Simulation summary

With DFT (r2SCAN), we obtain for ordered ZrSe1.5S0.5 [P2_1, monoclinic] an average bond length from S to its 3 closest atoms of 2.715 Å and an average bond length from Se to its 3 closest atoms of 2.708 Å. Calculations on InGaSc3AlN6 [Cm, monoclinic] with PET-OMat-S (machine-learned potential) yield a volume of 13.6 Å^3/atom. With HSE06@PBE, we obtain for the (010) surface plane of CdZn2SSe2 [Cm, monoclinic] (film 4.1 angstroms in thickness) a theoretical direct band gap of 3.235 eV. With HSE06@PBE, we obtain for ordered W0.5Mo0.5S0.5Se1.5 [Pmn2_1, orthorhombic] a theoretical direct band gap of 1.602 eV. With DFT (LDA), we obtain for a Zr-for-Ti substitution in beta-titanium(III) chloride [P6_3/mcm, hexagonal] (25% Zr substitution) (remark: doubtful: the k-mesh, or the interpolation on it, may be too coarse) a spin polarization near E_F of 29.78 %, a net spin magnetization integrated over the cell of 0.582 Bohr magnetons and a max. atomic spin moment m_s of 0.194 Bohr magnetons. With AM05, we obtain for neutral interstitial H in copper (simulation box of 27 atoms) a mean density of states in a window of roughly ±0.4 eV centred on E_F of 0.283 states/eV per atom. With r²SCAN+SOC, we obtain for an atomically thin sheet of ordered Zr0.5Ti0.5Te0.5Se1.5 a workfunction of 5.17 eV. With DFT (LDA), we obtain for the (010) surface plane of WMo2 [Cmmm, orthorhombic] (film 6.6 angstroms in thickness) a nearest-neighbor distance averaged over all atoms of 2.633 Å, a slab thickness between the outermost nuclei of 4.270 Å and a shortest interatomic distance of 2.624 Å. Calculations on a Ge-for-N substitution in a sheet of boron nitride (substitution level 1/16) with DFT (PBEsol) yield a valence band maximum below the vacuum level of 5.25 eV. With HSE06@PBE, we obtain for CsKH2F4 [I422] (under -1.5% of biaxial strain in the (001) plane) a theoretical largest energy gap near the Fermi level of 8.575 eV and a theoretical HOMO-LUMO gap of 8.575 eV. With DFT (PBE), we obtain for the (010) surface plane of ordered Hf0.5Zr0.5O2 [Pmmn, orthorhombic] (film 5.4 angstroms in thickness) a nearest-neighbor distance averaged over all atoms of 2.067 Å, a slab thickness between the outermost nuclei of 3.944 Å and a shortest interatomic distance of 2.039 Å. Calculations on the (11-20) surface plane of Mg2PCl [P-6m2, hexagonal] (film 11.2 angstroms in thickness) with DFT (PBEsol) yield an electron affinity of 3.47 eV.